## FeSi-type manganese monosilicide, (001) plane strained biaxially by +1%
DFT-LDA results
D(E) averaged from about 0.2 eV below to about 0.2 eV above EF: 0.849 states/eV per atom
spin polarization near EF: -24.95 %
maximum site-projected spin moment: 0.837 Bohr magnetons
lab value: unstrained MnSi (B20, P213): ordered moment = 0.4 μB (for Mn, approximate, low-temperature helical phase)

## YSm in P6_3/mmc, hexagonal
DFT (PBEsol) results
remark: not the ground state
D(E) averaged from about 0.2 eV below to about 0.2 eV above EF: 4.386 states/eV per atom
avg. Fermi velocity vF: 0.690 10⁵ m/s
spin polarization near EF: 65.45 %
arithmetic mean of the Voigt and Reuss shear moduli: 18.37 GPa
polycrystalline Young's modulus (Hill): 45.37 GPa
C11: 55.14 GPa

## LiAg2In in Fm-3m, on the lattice of LiAg2Ge
DFT (PBE) results
D(E) averaged from about 0.2 eV below to about 0.2 eV above EF: 0.263 states/eV per atom
avg. Fermi velocity vF: 12.88 10⁵ m/s

## PbCdCa in P-62m, hexagonal, [1-100] axis strained uniaxially by -1%
DFT (PBEsol) results
D(E) averaged from about 0.2 eV below to about 0.2 eV above EF: 0.206 states/eV per atom
strain energy per atom: 0.540 meV per atom
stress along the uniaxial loading direction (positive for tension): -0.556 GPa

## alpha-tin in Fd-3m, cubic, (001) plane strained biaxially by +0.5%
DFT (PBE) results
D(E) averaged from about 0.2 eV below to about 0.2 eV above EF: 0.089 states/eV per atom
strain energy per atom: 0.234 meV per atom
mean in-plane stress (negative in compression): 0.255 GPa

## Ru3NbTaTi in Amm2, orthorhombic, (010) plane strained biaxially by -3.6%
DFT (PBE) results
D(E) averaged from about 0.2 eV below to about 0.2 eV above EF: 0.843 states/eV per atom

## W2Ti2C3N in Fmm2, orthorhombic
DFT (r2SCAN) results
D(E) averaged from about 0.2 eV below to about 0.2 eV above EF: 0.513 states/eV per atom
spin polarization near EF: 9.95 %
maximum site-projected spin moment: 0.401 Bohr magnetons

## PtFe2Mn in Pmm2, orthorhombic, [010] axis strained uniaxially by +3%
DFT-LDA results
D(E) averaged from about 0.2 eV below to about 0.2 eV above EF: 0.883 states/eV per atom
spin polarization near EF: -14.48 %
maximum site-projected spin moment: 3.269 Bohr magnetons

## GeSi3C3Sn in P3m1, trigonal, under an applied pressure of 3 GPa
DFT-LDA results
D(E) averaged from about 0.2 eV below to about 0.2 eV above EF: 0.228 states/eV per atom

## LuS2 in P4/nmm, tetragonal
LDA+U results
D(E) averaged from about 0.2 eV below to about 0.2 eV above EF: 0.142 states/eV per atom

## NbTaTiC3 in I4mm, tetragonal, (001) plane strained biaxially by -1.6%
MS2 results
D(E) averaged from about 0.2 eV below to about 0.2 eV above EF: 0.318 states/eV per atom

## TaTiC2 in R-3m, rhombohedral, sheared by +3.6% between the [11-20] and [0001] axes
DFT-LDA results
D(E) averaged from about 0.2 eV below to about 0.2 eV above EF: 0.295 states/eV per atom
avg. Fermi velocity vF: 6.715 10⁵ m/s